rock-salt scandium monoselenide was studied in linear response in LDA, where its maximum Stoner factor equals 0.42.
Within linear response in LDA, Zr₂H₃S₂ [R3m, no. 160] is found to have a maximum Stoner factor of 0.62.